Calculated properties

Q: What does r2SCAN give for an excess oxygen atom in a-Ir₄₅Ta₅₅ (single cell, most stable site, neighbours Ta 2.10, 2.12, 2.16, 2.23, 2.50 Å) (remark: a most stable site has a host atom moved to another place, and a lower one may have been missed; a learned potential made the glass)?
A: The vibrational frequency of O in the fixed host (lowest of three modes) is 258 cm⁻¹, the vibrational frequency of O in the fixed host (middle of three modes) is 414 cm⁻¹ and the vibrational frequency of O in the fixed host (highest of three modes) is 527 cm⁻¹.

Task: estimate the rev-vdW-DF2 result for subsurface interstitial O under the Ir(100) surface (1.7 O atoms/nm², most stable site up to 2.15 Å deep) (remark: the real surface reconstructs, unlike this one).
Answer: vibrational frequency of O in the fixed host (lowest of three modes) 452 cm⁻¹, vibrational frequency of O in the fixed host (middle of three modes) 478 cm⁻¹ and vibrational frequency of O in the fixed host (highest of three modes) 501 cm⁻¹

Task: estimate the rev-vdW-DF2 result for the transition state for O diffusion into Pd(111) (most weakly bound O adatom at a coverage of 15.1 atoms/nm² (9 per cell), the rest remaining adsorbed, between its most stable surface site and its most stable subsurface site within 2.15 Å of the surface) (remark: the highest saddle may be that of a move along the surface; rough, as the saddle is mainly a motion of other atoms; the saddle leads to a state with a displaced host atom).
Answer: vibrational frequency of O in the fixed host (lower of two modes across the path) 394 cm⁻¹ and vibrational frequency of O in the fixed host (higher of two modes across the path) 462 cm⁻¹

Q: What does rev-vdW-DF2 give for an interstitial oxygen impurity just beneath the (101̄0) face of ruthenium (7 O adatoms per cell (10.1 nm⁻²), the most weakly bound one moved to its preferred site between 2.15 and 4.3 Å deep while the rest remain adsorbed) (remark: metastable, as a structure with another adatom moved lies lower)?
A: The vibrational frequency of O in the fixed host (lowest of three modes) is 604 cm⁻¹, the vibrational frequency of O in the fixed host (middle of three modes) is 625 cm⁻¹ and the vibrational frequency of O in the fixed host (highest of three modes) is 713 cm⁻¹.